Calculations on the sublimation 1/2 In2(C7H16NO2)2(Me)4(s) → InC9H22NO2(g) (C7H16NO2 has SMILES COCCNCC(C)(C)[O-]) (molecular crystal, space group P-1, 2 formula units per primitive cell, hypothetical packing copied from the Al analogue) with r²SCAN-D4//rev-vdW-DF2 (remark: the same calculation in rev-vdW-DF2 missed its lab check on differences between like compounds) yield an electronic sublimation energy (no vibrational corrections) of 138.4 kJ mol⁻¹ and a subl. enthalpy (298 K, ΔE<sub>static</sub> − 2RT approximation) of 133.5 kJ mol⁻¹.
With TASK, we obtain for nitrogen on the oxygen site near the interface of SiO<sub>2</sub> on polar-face GaN (2.3 Å into the amorphous SiO2 from interface 1, the Ga face, (0001), of GaN against SiO2, at a site bonded to 2 Si) (remark: one site in one model; the same calculation in HSE06 missed its lab check) a 0/-1 CTL relative to the GaN VBM of 1.18 eV.
Calculations on antipolar orthorhombic (Pbca) Hf0.5Zr0.5O2 with Al on 6.25% of the cation sites, Ti on 3.12% of the cation sites and compensating vacancies on 1.56% of the O sites (stress-free, one quasi-random Zr15Hf14Al2TiO63 cell) with r²SCAN+rVV10 yield an effective coordination number (ECN) of Al of 5.7, an average bond length of Al of 1.969 Å, an effective coordination number (ECN) of Hf of 6.7, an average bond length of Hf of 2.126 Å, an effective coordination number (ECN) of Zr of 6.7 and an average bond length of Zr of 2.142 Å.
Calculations on carbon on the aluminum site (C<sub>Al</sub>) in tetragonal ordered Ga<sub>0.5</sub>Al<sub>0.5</sub>Sb (P-4m2, no. 115) (an ordered alloy) with r²SCAN+rVV10 yield a number of unpaired electrons in the +1 charge state of 0.0, a number of unpaired electrons in the 0 charge state of 1, a number of unpaired electrons in the -1 charge state of 0.0 and a μ_C in the PAW sphere at defect charge state q = 0 of 0.12 μ_B.
Calculations on an ordered monolayer of the alcohol C8H18O (R-OH → RO* + H*, R = octyl, H* on a surface anion) on bare RuO2(110) (3.4 molecules per nm², 2 per cell) with rev-vdW-DF2 (remark: this kind of calculation missed its lab check; r2SCAN+rVV10's magnetism here may be an artefact; without spin, though the layer may be magnetic) yield a SAM thickness (uncoated surface's top atom to molecules' top atom, H atoms excluded) of 7.3 Å.
With optB88-vdW//rev-vdW-DF2, we obtain for bond scission in SiHCH<sub>3</sub>* to give CH<sub>3</sub>* and SiH* on NiSi(010) with a mixed Ni–Si termination (axis convention b < a < c) (remark: not checked against measurements) a reaction energy for separately adsorbed reactants and products of -0.06 eV.
Calculations on the C54-TiSi<sub>2</sub>(111) surface step TiCl<sub>4</sub>(a) → TiCl<sub>3</sub>(a) + Cl(a) (Si-terminated, 8.8 CH<sub>3</sub>/nm² preadsorbed) (1.36 nm² cell) with rev-vdW-DF2 (remark: the surface itself rearranges; may include a further rebuilding of the surface) yield a d<sub>TS</sub>(Ti-Cl), breaking bond of 3.06 Å, a rigid-slab imaginary frequency at the first-order saddle point, given as a positive number of 108 cm^-1, a net adsorbate charge at the transition state from Bader analysis of -0.71 e and a ZPVE correction to the forward barrier height of -0.02 eV.
With PBEsol (partly with r²SCAN force constants) + T-matrix and Boltzmann transport, we obtain for sodium on the carbon site (Na<sub>C</sub>) in 4H-carborundum (4H polytype, hexagonal (h) C site, charge +2, 1 unpaired electron, Na relaxed off the site, like an interstitial beside a vacancy, no free-carrier scattering, 1e20 defects/cm³, averaged over directions) (remark: the same calculation in r2SCAN missed its lab check on dopants that give free carriers; the defect's scattering is probably a little low; leaves out scattering by the defect's spin or reorientation; may not be converged in the phonon mesh; from a small supercell, whose images affect the defect strongly; rough, as a distortion around the defect is nearly unstable; sensitive to a small gap between the defect's levels) a loss of lattice thermal conductivity (LTC) at room temperature of 69 % and an increase in thermal resistivity at room temperature of 5.2 m K/kW.